| crystal | space group | case | method | result | expt. |
|---|---|---|---|---|---|
| B4N3P | R-3m | +4.5% shear strain between [1-100] and [11-20] | GLLB-SC | electron effective mass 0.81 m₀ | - |
| tungsten monocarbide | Fm-3m | - | PET-OMAD-S (machine-learned potential) | ΔEf 0.2 eV atom⁻¹ | WC (α, P-6m2): formation enthalpy -40 kJ/mol, or -0.207 eV/atom (single crystal) |
| KNbO2S | P4mm | - | PBE | volume per atom 19 Å³ per atom | - |
| KScZr2O6 (potassium scandium zirconium oxide) | Amm2 | - | HSE03 | theoretical direct band gap 5.230 eV | - |
| LuSiGeNbO8 | I-4m2 | on the lattice of LaSiGeNbO8 | HSE06+D3(BJ) | theoretical direct band gap 4.493 eV | - |
| PtReS2Se2 | P3m1 | - | PBE+D3(BJ) | density of states within about 0.2 eV of the Fermi energy 0.785 states/eV per atom | - |
| La3AlC (lanthanum aluminum carbide) | Pm-3m | - | PBEsol | Poisson's ratio (Voigt–Reuss–Hill average) 0.257; vL (polycrystal) 4.351 km/s; S-wave velocity of the polycrystalline material 2.489 km/s; Debye temperature (elastic) 274.4 K | - |
| GaBPAs | R3m | - | MACE-MPA-0 (machine-learned potential) | volume per atom 17 Å³ per atom | - |